1. Hf–O bond cleavage in Hf(OH)$_{3}$-OHf(OH)$_{3}$ (a cluster model of HfO$_{2}$) by H$_{2}$O$_{2}$ in aqueous solution with the reagent's O–O bond left intact, 3 further explicit waters, etchant at 1 mol/L, a path on which the metal first binds the new group: r²SCAN-D4/SMD//B3LYP-D4 (remark: this method missed its lab check; in ωB97M-V/SMD it lies below a neighboring minimum, so is no barrier from that side; includes the metal's uptake of water; the metal may hold too few waters; forms with a further bridge, which can be much lower, were left out) Gibbs energy of the second transition state relative to the separated reactants (H transfer, 25 °C) -105.8 kJ/mol, Gibbs energy of the third transition state relative to the separated reactants (H transfer, 25 °C) -129.0 kJ/mol
2. hydrolysis of the Ga–As bond in the GaAs cluster model Ga(OH)$_{2}$(H$_{2}$O)-AsH$_{2}$ by H2O in aqueous solution, no further explicit waters, etchant at 1 mol/L, hydrolysis: DLPNO-CCSD(T)/CBS//B3LYP-D4 plus ωB97M-V/SMD solvation (remark: this method missed its lab check; includes the metal's uptake of water; the metal may hold too few waters) Gibbs energy of the second transition state relative to the separated reactants (Ga-As breaks, 25 °C) 37.6 kJ/mol
3. Si–H bond scission in SiH$_{2}$(OH)-H by F⁻(aq), 3 further explicit waters, etchant at 1 mol/L, associative path: ωB97M-V/C-PCM//B3LYP-D4 (remark: this method missed its lab check; no saddle was found, so a constrained structure stands in for it; in ωB97M-V/SMD it lies below a neighboring minimum, so is no barrier from that side) Gibbs energy of the second transition state relative to the separated reactants (Si-H breaks, 25 °C) 68.1 kJ/mol
4. aqueous cleavage of the Si-N bond of Si(SiH3)3-NHSiH3 (a cluster model of silicon-rich nitride) by HF with H3O⁺, 3 further explicit waters, etchant at 1 mol/L, its parts already together, associative path: ωB97M-V/C-PCM//B3LYP-D4 (remark: this method missed its lab check; no saddle was found, so a constrained structure stands in for it) Gibbs energy of the second transition state relative to the separated reactants (Si-N breaks, 25 °C) 6.3 kJ/mol
5. Zr–O bond cleavage in Zr(OH)$_{3}$-OZr(OH)$_{3}$ (a cluster model of ZrO$_{2}$) by H$_{2}$PO$_{4}$⁻ in aqueous solution, 3 further explicit waters, etchant at 1 mol/L, a path on which the metal first binds the new group: r²SCAN-D4/SMD//B3LYP-D4 (remark: this method missed its lab check; in ωB97M-V/SMD it lies below a neighboring minimum, so is no barrier from that side; includes the metal's uptake of water; the metal may hold too few waters; forms with a further bridge, which can be much lower, were left out) Gibbs energy of the second transition state relative to the separated reactants (H transfer, 25 °C) -96.2 kJ/mol
6. aqueous cleavage of the Ge-O bond of GeH2(GeH3)-OH (a cluster model of germanium) by F⁻, 3 further explicit waters, etchant at 1 mol/L, associative path: ωB97M-V/C-PCM//B3LYP-D4 (remark: this method missed its lab check; no saddle was found, so a constrained structure stands in for it; in ωB97M-V/SMD it lies below a neighboring minimum, so is no barrier from that side) Gibbs energy of the second transition state relative to the separated reactants (Ge-O breaks, 25 °C) 85.3 kJ/mol
7. hydrolysis of the Ga–Sb bond in the GaSb cluster model GaCl$_{2}$(H$_{2}$O)-SbH$_{2}$ by H2O in aqueous solution, 3 further explicit waters, in pure water, hydrolysis: ωB97M-V/C-PCM//B3LYP-D4 (remark: this method missed its lab check; no saddle was found, so a constrained structure stands in for it; includes the metal's uptake of water; the metal may hold too few waters) Gibbs energy of the second transition state relative to the separated reactants (Ga-Sb breaks, 25 °C) 55.9 kJ/mol
8. Si–Si backbond rupture by NH$_{2}$O⁻ in an aqueous medium at a Si(111) site modeled as a Si(OH)-Si corner of a Si10 cage with H termination, 3 further explicit waters, etchant at 1 mol/L, associative path: ωB97M-V/SMD//B3LYP-D4 (remark: this method missed its lab check; no saddle was found, so a constrained structure stands in for it) Gibbs energy of the second transition state relative to the separated reactants (Si-Si breaks, 25 °C) 8.0 kJ/mol
9. the aqueous cleavage of the Si-C bond of Si(OH)3-C2H5 (a cluster model of a low-k film, as made or after a plasma) by acid hydrolysis with H3O⁺, 3 further explicit waters, etchant at 1 mol/L, dissociative path: DLPNO-CCSD(T)/CBS//B3LYP-D4 plus ωB97M-V/SMD solvation (remark: this method missed its lab check; no saddle was found, so a constrained structure stands in for it; probably too high, as the hydronium must stay beside the bond) Gibbs energy of the second transition state relative to the separated reactants (Si-O forms, 25 °C) 148.2 kJ/mol
10. bond-breaking attack by aqueous HF, with H$_{3}$PO$_{4}$ present, on the Si–O bond of the low-k SiOCH model cluster Si(CH$_{3}$)$_{2}$(OH)–OSi(OH)$_{3}$, 3 further explicit waters, etchant at 1 mol/L, its parts already together, associative path: ωB97M-V/SMD//B3LYP-D4 (remark: this method missed its lab check; in ωB97M-V/SMD it lies below a neighboring minimum, so is no barrier from that side) Gibbs energy of the second transition state relative to the separated reactants (H transfer, 25 °C) 70.3 kJ/mol, Gibbs energy of the third transition state relative to the separated reactants (Si-O breaks and H transfer, 25 °C) 71.0 kJ/mol
11. aqueous cleavage of the Si-O bond of Si-OH at a corner of the cube Si8O12, whose other corners bear H (a cluster model of SiO2) by H3PO4, 3 further explicit waters, etchant at 1 mol/L, associative path: r²SCAN-D4/SMD//B3LYP-D4 (remark: this method missed its lab check; a structure keeps a stray imaginary mode; the vibrations don't confirm a saddle) Gibbs energy of the second transition state relative to the separated reactants (3 H transfers, 25 °C) 69.6 kJ/mol
12. the aqueous cleavage of the Si-Ge bond of Si(OH)-Ge at a corner of a ten-atom cage cut from silicon and capped with H, as on a (111) face, with Si elsewhere (a cluster model of SiGe) by HF, 3 further explicit waters, etchant at 1 mol/L, associative path: ωB97M-V/SMD//B3LYP-D4 (remark: this method missed its lab check; no saddle was found, so a constrained structure stands in for it) Gibbs energy of the second transition state relative to the separated reactants (Si-Ge breaks, 25 °C) 64.0 kJ/mol
13. aqueous cleavage of the Si-Si bond of SiF-Si at a corner of a ten-atom silicon cage capped with H, as on a (111) face (a cluster model of silicon), by HF$_{2}$⁻ with NH$_{4}$⁺, 3 further explicit waters, etchant at 1 mol/L, its parts already together, associative path: ωB97M-V/C-PCM//B3LYP-D4 (remark: this method missed its lab check; no saddle was found, so a constrained structure stands in for it) Gibbs energy of the second transition state relative to the separated reactants (Si-Si breaks, 25 °C) 93.9 kJ/mol
14. aqueous reaction Si(NH$_{2}$)$_{2}$F-NHSiH$_{3}$ + HF$_{2}$⁻ (Si–N scission, SiN_x cluster model), 6 further explicit waters, etchant at 1 mol/L, associative path: PBE0-D3(BJ)/SMD//B3LYP-D4 (remark: this method missed its lab check) Gibbs energy of the second transition state relative to the separated reactants (Si-O forms, 25 °C) 23.8 kJ/mol, Gibbs energy of the third transition state relative to the separated reactants (2 H transfers, 25 °C) 16.0 kJ/mol
15. oxidation by aqueous H$_{2}$O$_{2}$ of the Si–Si bond in silicon modeled as a SiF$_{3}$–SiH$_{2}$SiH$_{3}$ cluster, 3 further explicit waters, etchant at 1 mol/L, multistep oxidation: ωB97M-V/SMD//B3LYP-D4 (remark: this method missed its lab check; in ωB97M-V/SMD it lies below a neighboring minimum, so is no barrier from that side) Gibbs energy of the second transition state relative to the separated reactants (H transfer, 25 °C) 27.8 kJ/mol
16. H$_{2}$O$_{2}$/HCl oxidation of the Ge-Ge bond in GeH(GeH$_{3}$)(OH)-GeH$_{3}$, a cluster model of germanium, in water, 3 further explicit waters, etchant at 1 mol/L, its parts already together, multistep oxidation: LC-ωPBE-D3(BJ)/SMD//B3LYP-D4 (remark: this method missed its lab check; in ωB97M-V/SMD it lies below a neighboring minimum, so is no barrier from that side) Gibbs energy of the second transition state relative to the separated reactants (H transfer, 25 °C) 26.9 kJ/mol